First-principles data

According to transition-state theory on PBEsol with r²SCAN+rVV10's prefactor, a single Ru adatom on Mo(110) under 1.5% of biaxial tension (remark: not checked against measurements) has a hopping rate per path in the easiest direction at 25 °C of 0.90 s⁻¹, a hopping rate per path in the easiest direction at 100 °C of 270 s⁻¹, a hopping rate per path in the easiest direction at 250 °C of 180000 s⁻¹ and a hopping rate per path in the easiest direction at 400 °C of 6.4e+06 s⁻¹.

At the transition-state theory on r²SCAN+rVV10 level, an isolated Mo adatom on Ta(110) with 25% Mg in the top layer (remark: not checked against measurements; the search for paths was incomplete; the adatom is metastable, as it's lower once it enters or rearranges the surface; a saddle lies slightly off the traced path; the added element's arrangement is assumed) shows a hopping rate per path in the easiest direction at 25 °C of 1.3e-13 s⁻¹, a hopping rate per path in the easiest direction at 100 °C of 2e-08 s⁻¹, a hopping rate per path in the easiest direction at 250 °C of 0.016 s⁻¹ and a hopping rate per path in the easiest direction at 400 °C of 31 s⁻¹.

According to transition-state theory on PBEsol with r²SCAN+rVV10's prefactor, an isolated Mo adatom on Ru(0001) with 25% Au in the top layer (remark: not checked against measurements; the added element's arrangement is assumed) has a hopping rate per path in the easiest direction at 25 °C of 6.7e-19 s⁻¹, a hopping rate per path in the easiest direction at 100 °C of 1.1e-12 s⁻¹, a hopping rate per path in the easiest direction at 250 °C of 1.3e-05 s⁻¹ and a hopping rate per path in the easiest direction at 400 °C of 0.11 s⁻¹.

According to transition-state theory on rev-vdW-DF2 with r²SCAN+rVV10's prefactor, an isolated P atom on a single MoS2 layer (remark: the same calculation in r2SCAN+rVV10 missed its lab check on barriers) has a hopping rate per path in the easiest direction at 25 °C of 6200 s⁻¹, a hopping rate per path in the easiest direction at 100 °C of 260000 s⁻¹, a hopping rate per path in the easiest direction at 250 °C of 1.9e+07 s⁻¹ and a hopping rate per path in the easiest direction at 400 °C of 2e+08 s⁻¹.

According to transition-state theory on r²SCAN+rVV10 with PBEsol's prefactor, an isolated Rh adatom on Rh(111) with 0.25 ML of Pt substituted into the surface layer (remark: not checked against measurements; functionals disagree on its spin; the slab's magnetism may be an artefact; the added element's arrangement is assumed) has a hopping rate per path in the easiest direction at 25 °C of 2.8e+08 s⁻¹, a hopping rate per path in the easiest direction at 100 °C of 1.7e+09 s⁻¹, a hopping rate per path in the easiest direction at 250 °C of 1.3e+10 s⁻¹ and a hopping rate per path in the easiest direction at 400 °C of 3.9e+10 s⁻¹.

At the transition-state theory on RPBE with r²SCAN+rVV10's prefactor level, an adsorbed Ru monomer on compressively strained Cu(100) (1.5%, biaxial) (remark: not checked against measurements) shows a hopping rate per path in the easiest direction at 25 °C of 1.3 s⁻¹, a hopping rate per path in the easiest direction at 100 °C of 410 s⁻¹, a hopping rate per path in the easiest direction at 250 °C of 300000 s⁻¹ and a hopping rate per path in the easiest direction at 400 °C of 1.1e+07 s⁻¹.

At the transition-state theory on RPBE with r²SCAN+rVV10's prefactor level, a single Cu adatom on TiN(111), with a full layer of O in the places of the next N (remark: the same calculation in r2SCAN+rVV10 missed its lab check on barriers; an idealized termination; only a scale, as the barrier is under 3 kT) shows a hopping rate per path in the easiest direction at 25 °C of 2.7e+11 s⁻¹, a hopping rate per path in the easiest direction at 100 °C of 4.1e+11 s⁻¹, a hopping rate per path in the easiest direction at 250 °C of 6.6e+11 s⁻¹ and a hopping rate per path in the easiest direction at 400 °C of 8.6e+11 s⁻¹.

According to transition-state theory on r²SCAN+rVV10 with RPBE's prefactor, a single Cu adatom on Co(0001) (remark: this method missed its lab check on barriers; only a scale, as the barrier is under 3 kT) has a hopping rate per path in the easiest direction at 25 °C of 1.4e+11 s⁻¹, a hopping rate per path in the easiest direction at 100 °C of 2.2e+11 s⁻¹, a hopping rate per path in the easiest direction at 250 °C of 4e+11 s⁻¹ and a hopping rate per path in the easiest direction at 400 °C of 5.5e+11 s⁻¹.

According to transition-state theory on RPBE with r²SCAN+rVV10's prefactor, a lone Re ad-atom on W(110) (remark: the same calculation in r2SCAN+rVV10 missed its lab check on barriers) has a hopping rate per path in the easiest direction at 25 °C of 2.3e-05 s⁻¹, a hopping rate per path in the easiest direction at 100 °C of 0.055 s⁻¹, a hopping rate per path in the easiest direction at 250 °C of 390 s⁻¹ and a hopping rate per path in the easiest direction at 400 °C of 53000 s⁻¹.

At the transition-state theory on r²SCAN+rVV10 level, a single copper adatom on a bare NiAl(110) surface (remark: this method missed its lab check on barriers) shows a hopping rate per path in the easiest direction at 25 °C of 220000 s⁻¹, a hopping rate per path in the easiest direction at 100 °C of 5.7e+06 s⁻¹, a hopping rate per path in the easiest direction at 250 °C of 2.4e+08 s⁻¹ and a hopping rate per path in the easiest direction at 400 °C of 1.9e+09 s⁻¹.

At the transition-state theory on rev-vdW-DF2 with r²SCAN+rVV10's prefactor level, an adsorbed Cu monomer on ML 1T-HfS2 (remark: the same calculation in r2SCAN+rVV10 missed its lab check on barriers) shows a hopping rate per path in the easiest direction at 25 °C of 72000 s⁻¹, a hopping rate per path in the easiest direction at 100 °C of 2.5e+06 s⁻¹, a hopping rate per path in the easiest direction at 250 °C of 1.4e+08 s⁻¹ and a hopping rate per path in the easiest direction at 400 °C of 1.3e+09 s⁻¹.

According to transition-state theory on RPBE with r²SCAN+rVV10's prefactor, an isolated Ir adatom on Ir(111) with 0.25 ML of Mo substituted into the surface layer (remark: not checked against measurements; the added element's arrangement is assumed) has a hopping rate per path in the easiest direction at 25 °C of 0.029 s⁻¹, a hopping rate per path in the easiest direction at 100 °C of 19 s⁻¹, a hopping rate per path in the easiest direction at 250 °C of 29000 s⁻¹ and a hopping rate per path in the easiest direction at 400 °C of 1.7e+06 s⁻¹.

According to transition-state theory on RPBE with r²SCAN+rVV10's prefactor, a single Ti adatom on Pt(111) (remark: the same calculation in r2SCAN+rVV10 missed its lab check on barriers) has a hopping rate per path in the easiest direction at 25 °C of 5.5e+08 s⁻¹, a hopping rate per path in the easiest direction at 100 °C of 3.3e+09 s⁻¹, a hopping rate per path in the easiest direction at 250 °C of 2.5e+10 s⁻¹ and a hopping rate per path in the easiest direction at 400 °C of 7.9e+10 s⁻¹.

At the transition-state theory on HSE06//r²SCAN+rVV10 with r²SCAN+rVV10's prefactor level, a single Mo adatom on clean Si(100)-p(2×2) with buckled dimers (remark: the same calculation in r2SCAN+rVV10 missed its lab check on barriers; it lies within the top layers, so is no ordinary adatom; probably depends on the cell's size; assumes that the spin changes freely along the path) shows a hopping rate per path in the easiest direction at 25 °C of 0.00024 s⁻¹, a hopping rate per path in the easiest direction at 100 °C of 0.60 s⁻¹, a hopping rate per path in the easiest direction at 250 °C of 4500 s⁻¹ and a hopping rate per path in the easiest direction at 400 °C of 630000 s⁻¹.

At the transition-state theory on rev-vdW-DF2 with r²SCAN+rVV10's prefactor level, a single Co adatom on monolayer h-BN (remark: the same calculation in r2SCAN+rVV10 missed its lab check on barriers; only a scale, as the barrier is under 3 kT) shows a hopping rate per path in the easiest direction at 250 °C of 2.9e+11 s⁻¹ and a hopping rate per path in the easiest direction at 400 °C of 5.2e+11 s⁻¹.

According to transition-state theory on r²SCAN+rVV10 with RPBE's prefactor, an isolated Ni adatom on Ni(110) (remark: this method missed its lab check on barriers) has a hopping rate per path in the easiest direction at 25 °C of 1.5e+06 s⁻¹, a hopping rate per path in the easiest direction at 100 °C of 2.6e+07 s⁻¹, a hopping rate per path in the easiest direction at 250 °C of 6.4e+08 s⁻¹ and a hopping rate per path in the easiest direction at 400 °C of 3.8e+09 s⁻¹.